At the r2SCAN+rVV10 shifted to the HSE06 gap level, Ge1 Se3 V1 (space group P-1, triclinic) shows a computed onset above band gap of 0.00 eV, an onset of direct absorption at 10 per μm of 1.99 eV, a direct absorption at 589 nm of 21 per μm and an efficiency of an ideal solar cell 0.5 μm thick by direct absorption of 27.0 %.

At the DFT-r2SCAN level, Ag1 Zn8 (space group C2/m, monoclinic) shows an elastic constant (C11) of 139 GPa, an elastic constant (C12) of 66.6 GPa, an elastic constant (C13) of 78.7 GPa, an elastic constant (C22) of 128 GPa, an elastic constant (C23) of 85.3 GPa and an elastic constant (C33) of 145 GPa.

According to DFT-r2SCAN, BaMg9Al2 (space group I41/amd) has a mean Bader basin volume (Ba) of 31.8 Å³, a mean Bader basin volume (Mg) of 15.2 Å³ and a mean Bader basin volume (Al) of 60.0 Å³.

According to DFT-r2SCAN, Co2 In3 La3 (space group P-62m, hexagonal) has a mean Bader charge (La) of 1.23 e, a mean Bader charge (Co) of -0.85 e and a mean Bader charge (In) of -0.66 e.

According to r2SCAN+rVV10, C16H11AgF2N3O2P (space group P-1, triclinic) has a mean Bader basin volume (F) of 15.6 Å³.

At the r2SCAN+rVV10 shifted to the HSE06 gap level, C8H14F2O5 (space group P-1) shows a refractive index at 589 nm (at 34° from a) of 1.53, a refractive index at 589 nm (at 40° from b) of 1.54 and a refractive index at 589 nm (at 44° from c) of 1.55.

According to r2SCAN+rVV10, K2PoCl6 (space group P21/c) has an energy of formation of -1.61 eV per atom.

According to r2SCAN+rVV10 shifted to the HSE06 gap, C10H10Cl2N6O (space group P-1, triclinic) has a refractive index at long wavelengths of 1.79, an electronic permittivity of 3.20, a refractive index at 589 nm of 1.83, a birefringence at long wavelengths of 0.205, a birefringence at 589 nm of 0.231 and a Abbe number of 24.

At the r2SCAN+rVV10 level, Ce1 Cl5 Cs1 (space group C2/c, monoclinic) shows an electrons per atom (filled shells, Cs 5p) of 6.0, a band centre from the valence band top (filled shells, Cs 5p) of -5.86 eV, an electrons per atom (filled shells, Ce 5d) of 2.0, an electrons per atom (filled shells, Ce 4f) of 1.0, a band centre from the valence band top (filled shells, Ce 4f) of -0.73 eV and an electrons per atom (filled shells, Cl 3p) of 5.4.

According to DFT-HSE06, C14H12ClNO2S (space group P-1, triclinic) has a computed band gap of 3.97 eV.

At the DFT-r2SCAN level, Al2 Zn3 (space group P2_1/m, monoclinic) shows an elastic constant (C44) of 19.6 GPa, an elastic constant (C55) of 38.3 GPa, an elastic constant (C66) of 18.1 GPa, an elastic constant (C15) of -23.6 GPa, an elastic constant (C25) of -0.4 GPa and an elastic constant (C35) of 28.1 GPa.

At the DFT-r2SCAN level, UPt4Au (space group F-43m) shows an electrons per atom (filled shells, Au 5d) of 9.7 and a band centre from the Fermi level (filled shells, Au 5d) of -3.98 eV.